Simulation summary

Nb1 P1 (I4$_{1}$md), suspended (112)-oriented film, 0.66 nm in thickness,, 6 atomic layers, unlike faces with the top one Nb-terminated, with 3.4 Cl atoms/nm² adsorbed in an ordered layer on the top face, 300 K, current along [11-1] by PBEsol on rescaled r²SCAN geometries (remark: not checked against measurements; functionals differ widely on its moments) -> width-normalized ballistic conductance at ΔE$_{F}$ = -0.2 eV 1.82 G₀/nm, width-normalized ballistic conductance at ΔE$_{F}$ = -0.1 eV 1.93 G₀/nm, width-normalized ballistic conductance at ΔE$_{F}$ = +0.1 eV 2.73 G₀/nm, width-normalized ballistic conductance at ΔE$_{F}$ = +0.2 eV 1.91 G₀/nm
bare AlN(10$\bar{1}$0) surface, Hf atom (bonded to 4 N, and to 2 N of the surface) of intact adsorbed Hf(NMe2)4, coverage 0.59 per nm² by HSE06 ΔSCF on r²SCAN+rVV10 geometries (remark: its lab check passed, but had no case like this; partly dissociated, with a bond stretched by over 18%; its calibration, in a metal, may not carry over; less sure for a transition metal in a compound) -> binding energy E$_{b}$ of the hafnium 4f7/2 level with respect to the vacuum level of the surface without adsorbates (calibrated to one measured line) 21.50 eV